Computed values

| Formula | Symmetry | System | Theory | Result |
|---|---|---|---|---|
| PrCrF6 | Fm-3m | ion: F, by: vacancy, directions: 1 | a search for hops corrected in HSE06 (with a learned potential, which alone relaxed some or all structures) | activation energy for fluorine migration by the vacancy mechanism along the most favourable path, calculated with HSE06 0.806 eV |
| rhombohedral InGeTe | #166 | neutral point defect V_{Te} | r2SCAN meta-GGA | change in total supercell magnetisation on introducing a vacancy 0.00 μB |
| trigonal K2Ga4O7 | #162 | - | an optimally tuned hybrid (PBE-based) | tuned short-range Hartree–Fock exchange fraction 28.9 %; spread of the WF selected for tuning 1.10 Å² |
| Sr2MnZrO6 | Fm-3m | (211) surface | the study of adsorption in HSE06 (starting from r²SCAN's structures) | HSE06 adsorption energy of OH 0.12 eV |
| orthorhombic Ga5As3Se3 | #25 | neutral point defect V_{Se} | r2SCAN meta-GGA | change in total supercell magnetisation on introducing a vacancy 0.00 μB |
| Ti6MoRh5 | Cmmm | - | r2SCAN meta-GGA | bulk modulus K 204 GPa |
| cubic ordered Mg0.75Hg0.25S | #215 | point defect Au_{Mg} | the study of a defect (r²SCAN, against HSE06's band edges) | energy of formation of the defect with the Fermi energy at the gap centre, in the growth limit that favours it 1.33 eV |
| x-Ca2SiO4 | #14 | - | r2SCAN meta-GGA | bulk modulus K 78 GPa |